A substitutional Mg impurity at the Ga site in Mo2GaC MAX phase (1 in 8) was studied in r²SCAN, where its density of states within about 0.4 eV of the Fermi level equals 0.534 states/eV per atom.

Within r²SCAN, a neutral missing Co atom (13-fold site) in Ce2Fe12Co5 (R-3m) (38-atom cell) (remark: doubtful) is found to have a density of states within about 0.4 eV of the Fermi level of 0.974 states/eV per atom, a spin polarisation near the Fermi level of -68.89 %, a net spin moment of the cell of 73.76 μB and a largest spin moment on one atom of 2.857 μB.

SrAu11Cu (P-1) was studied in r²SCAN, where its lattice constant a equals 5.590 Å, its lattice constant b equals 7.093 Å and its lattice constant c equals 7.231 Å.

Within r²SCAN, Ti3Ni4Ge2SnSi (Imm2) is found to have a mean distance from Sn to its 6 nearest neighbours of 2.468 Å.

The (10-11) facet of HfTi6Sn4 (R-3m) (14.3 Å film) was studied in HSE (remark: doubtful: it includes the strain energy of another functional's geometry), where its surface energy equals 1.75 J/m2.

The (100) surface of Ca2MoO5 (C2) (8.6 Å film) was studied in HSEsol, where its calculated band gap equals 4.29 eV.

CsNa3La2Ru2O12 (P-4m2) was studied in GGA-PBEsol, where its volume equals 15.0 Å³/atom.

A neutral missing Ir atom in Mg2NbIr (F-43m) (64-atom cell) was studied in TM, where its calculated widest gap near the Fermi level equals 0.307 eV and its calculated gap between filled and empty levels equals 0.000 eV.

Within LDA, In substituting for Ca in CaSO4 (I41/a) (1 in 8) (remark: doubtful: it includes the strain energy of another functional's geometry) is found to have a substitution energy of 6.29 eV.

Within SevenNet-0 (machine-learned potential), Ag substituting for Ta in Ba4Ta2O9 (P63/m) (1 in 4) is found to have a substitution energy of 12.27 eV.

Within r²SCAN, ordered CdSn0.5Si0.5P2 (I-4) is found to have a formation energy of -0.23 eV/atom.

Mo2PtPd6 (C2/m) was studied in r²SCAN, where its volume equals 15.0 Å³/atom.

Within HSE12, Ni2Au3CuSn6 (P-31m) is found to have a density of states within about 0.4 eV of the Fermi level of 0.288 states/eV per atom.

Within r²SCAN, the (1 0 0) facet of Co2PdSi2 (P4/mbm) (13.2 Å film) (remark: doubtful: the cells may be in different spin or electronic states, so their differences needn't come from the stated change) is found to have a work function of 4.83 eV.

A substitutional S impurity at the Te site (next to 1 Bi and 5 Sn) in Sn4BiTe5 (I4/m) (1 in 15) was studied in HSE (remark: doubtful: the cells may differ in a second way, such as a distortion that only some of them made, so their differences needn't come from the stated change), where its density of states within about 0.4 eV of the Fermi level equals 0.185 states/eV per atom.

Within GGA-PBEsol, Sn substituting for Al in Ni4Al (C2/m) (1 in 6) is found to have a density of states within about 0.4 eV of the Fermi level of 1.311 states/eV per atom.